Simulation summary

DFT (PBEsol) predicts that the (010) surface of HfTiSi4 [Amm2] (5.4 Å film) has an average nearest-neighbor distance ⟨dNN⟩ of 2.506 Å, a film thickness measured between the outermost atomic centers of 3.865 Å and a separation of the closest pair of atoms of 2.379 Å.
DFT (PBEsol) predicts that the (110) surface of MoGeSi [C2/m] (12.0 Å film) has an average nearest-neighbor distance ⟨dNN⟩ of 2.562 Å, a film thickness measured between the outermost atomic centers of 10.94 Å and a separation of the closest pair of atoms of 2.508 Å.
DFT (PBE) gives a (010)-oriented surface of nisbite (NiSb₂) (12.7 Å film) an average nearest-neighbor distance ⟨dNN⟩ of 2.527 Å, a film thickness measured between the outermost atomic centers of 11.41 Å and a separation of the closest pair of atoms of 2.488 Å.
DFT (PBEsol) predicts that the (10-10) surface of Re2N [P63/mmc] (7.4 Å film) has an average nearest-neighbor distance ⟨dNN⟩ of 2.112 Å, a film thickness measured between the outermost atomic centers of 5.510 Å and a separation of the closest pair of atoms of 2.097 Å.
DFT (PBE) gives a (111)-oriented surface of antifluorite Li₂Te (11.3 Å film) an average nearest-neighbor distance ⟨dNN⟩ of 2.779 Å, a film thickness measured between the outermost atomic centers of 8.889 Å and a separation of the closest pair of atoms of 2.737 Å.
PBE+D3(BJ) predicts that a 2D slab of HfTiS₂Se₂ [No. 10] (3 layers) has an average nearest-neighbor distance ⟨dNN⟩ of 2.494 Å, a thickness d from the bottommost to the topmost atom of 14.91 Å and an avg. interlayer spacing of 5.859 Å.
DFT (PBEsol) predicts that a (110)-oriented surface of zircon-type ZrSiO₄ (4.7 Å film) has an average nearest-neighbor distance ⟨dNN⟩ of 1.731 Å, a film thickness measured between the outermost atomic centers of 4.237 Å and a separation of the closest pair of atoms of 1.645 Å.
DFT (PBEsol) predicts that a (110)-oriented surface of CsCl-type CaCd (13.3 Å film) has an average nearest-neighbor distance ⟨dNN⟩ of 3.207 Å, a film thickness measured between the outermost atomic centers of 10.79 Å and a separation of the closest pair of atoms of 3.146 Å.
DFT (PBEsol) gives a (112̄0)-oriented surface of TiO [No. 187] (7.0 Å film) an average nearest-neighbor distance ⟨dNN⟩ of 2.057 Å, a film thickness measured between the outermost atomic centers of 5.376 Å and a separation of the closest pair of atoms of 1.982 Å.
DFT (PBE) predicts that a (112̄0)-oriented surface of γ-MoC [No. 187] (5.8 Å film) has an average nearest-neighbor distance ⟨dNN⟩ of 2.090 Å, a film thickness measured between the outermost atomic centers of 4.156 Å and a separation of the closest pair of atoms of 2.027 Å.
DFT (PBE) predicts that the (111) surface of PdPt3 [Pm-3m] (4.6 Å film) has an average nearest-neighbor distance ⟨dNN⟩ of 2.761 Å, a film thickness measured between the outermost atomic centers of 2.643 Å and a separation of the closest pair of atoms of 2.746 Å.
DFT (PBEsol) predicts that the (100) surface of AlSb [I-4m2] (10.9 Å film) has an average nearest-neighbor distance ⟨dNN⟩ of 2.820 Å, a film thickness measured between the outermost atomic centers of 8.791 Å and a separation of the closest pair of atoms of 2.805 Å.